First-principles data

| formula | symmetry | system | functional | remark | electron affinity (EA) [eV] |
|---|---|---|---|---|---|
| ordered In0.5Al0.5Cl3 | - | 2D form | HSE06 hybrid DFT | - | 3.5 |
| RuNbO4 | I4_1md, no. 109 | (110) surface plane, 4.8 Å slab | HSE06 hybrid DFT | - | 5.7 |
| cadmium metastannate (CdSnO3) | P2_1/m, no. 11 | (010) surface plane, 8.1 Å slab | DFT-LDA | - | 5.2 |
| VSn2PtS8 | Cm, no. 8 | 2D form, 2-layer stack | r2SCAN+D3(BJ) | - | 6.2 |
| CsNaHgTe2 | I-4m2, no. 119 | (100) surface plane, 9.5 Å slab | MGGAC | - | 3.2 |
| Cs2HfCl4Br2 | C2/m, no. 12 | (110) surface plane, 12.7 Å slab | HSE06 hybrid DFT | - | 1.8 |
| Ba2Se3 | Cmc2_1, no. 36 | (010) surface plane, 13.2 Å slab | HSE06 hybrid DFT | - | 2.5 |
| orthorhombic barium vanadium sulfide | - | (010) surface plane, 5.7 Å slab | r2SCAN meta-GGA | doubtful: this method may have relaxed the cell to another structure than the given one | 3.1 |
| BiSbTe3 | Pmn2_1, no. 31 | 2D form, 1L | rVV10 | - | 4.4 |
| MgCuAs | P3m1 | (11-20) surface, 4.1 Å film | r2SCAN+D3(BJ) | - | 3.9 |
| Pb4CdS3Se2 | I4mm | (100) surface, 8.4 Å film | TPSS | - | 3.3 |
| BaZnTiSe4 | P4/nbm | (100) surface, 16.3 Å film | HISS | - | 3.7 |
| Ag2SnTiS4 | Pmn2_1, no. 31 | (110) surface plane, 10.5 Å slab | MVS | - | 4.1 |
| ScOI | - | Br substituting for I (2-fold site) in a sheet, 25% Br | r2SCAN meta-GGA | doubtful | 3.8 |
| KClF2 | R-3m | (11-20) surface, 13.0 Å film | HSE06 hybrid DFT | - | 2.3 |
| KLaSSe | R3m, no. 160 | (11-20) surface plane, 4.3 Å slab | r2SCAN+SOC | - | 1.7 |
| Ca2MgWN4 | Pmn21 | (010) surface, 12.8 Å film | SCAN | - | 1.2 |
| barium chromate (BaCrO4) | Pnma, no. 62 | (100) surface plane, 9.0 Å slab | r2SCAN meta-GGA | - | 3.0 |
| FrZnAs | P-6m2 | (11-20) surface, 10.6 Å film | r2SCAN+SOC | - | 2.1 |
| Ga2Al3AsSb4 | Cm, no. 8 | (010) surface plane, 4.3 Å slab | r2SCAN meta-GGA | - | 3.6 |
| InBiTe | Pnma, no. 62 | (010) surface plane, 6.7 Å slab | DFT-LDA | - | 4.0 |
| InB3N4 | P3m1, no. 156 | (11-20) surface plane, 6.9 Å slab | r2SCAN+SOC | - | 4.5 |
| AsP3 | - | Pb_As in a sheet, substituted fraction x = 1/12 | HSE12s | doubtful | 5.2 |
| Ge2Si5C | Cm, no. 8 | (010) surface plane, 7.3 Å slab | DFT (PBEsol) | - | 4.4 |